According to DFT (LDA), the (001) cubic NiBiSe surface [P213] (9.2 Å thick layer) has a WF of 4.55 eV.
According to DFT-HSE06, rhombohedral Zr2WVC4 [R3m] has a calculated bandgap of 0.00 eV.
At the optB86b-vdW level, the (100) tetragonal ScRu2P2 surface [I4/mmm] (4.0 Å thick layer) (remark: doubtful: it includes the strain energy of another functional's geometry) shows a specific surface energy of 2.17 J/m².
At the MACE-MPA-0 (machine-learned potential) level, In_{Si} in orthorhombic Nb4SiC2 [Cmcm] (1-in-6 replacement) shows a substitutional energy of 1.81 eV.
According to SevenNet-0 (machine-learned potential), a neutral N vacancy in InGa4NAs4 [R3m] (40-atom cell, from the pure elements) has an E_f of 0.07 eV.
According to DFT-PBEsol, a (100)-oriented slab of CdCoOS (slab thickness of about 11 Å, indexed in the ordered cell, Cd atoms nearest the surface replaced with Ca) (remark: doubtful: the cells may differ in a second way, such as a distortion that only some of them made, so their differences needn't come from the stated change) has a N(E) within ~0.2 eV of EF of 0.445 states/eV per atom, a spin polarization near EF of -84.26 % and a largest local spin magnetic moment μ_spin of 2.198 μ_B.
At the r²SCAN+SOC level, V_{In}^{0} (next to 1 Bi and 5 Te) in tetragonal In4BiTe3 [I4/mmm] (32-atom simulation cell) shows a N(E) within ~0.4 eV of EF of 0.332 states/eV per atom.
According to r²SCAN+D3(BJ), monoclinic Ga3Al2NP4 [Cm] has a reciprocal of the direction-averaged inverse hole effective mass of 0.295 m₀.
At the DFT-HSE06 level, the (110) cubic CsVCl6 surface [F-43m] (10.6 Å thick layer) shows a calculated bandgap of 2.04 eV.
At the DFT-HSE06 level, the (100) orthorhombic In5PAs3Sb surface [Imm2] (8.7 Å thick layer) shows an electron affinity (EA) of 3.82 eV.
At the DFT-HSE06 level, the (001) orthorhombic Nb6Mo5Al surface [Immm] (20.3 Å thick layer) shows a calculated bandgap of 0.00 eV.
At the BLYP level, a (110)-oriented slab of Ti2TaIr (thickness ≈ 9 Å) shows a N(E) within ~0.2 eV of EF of 0.993 states/eV per atom.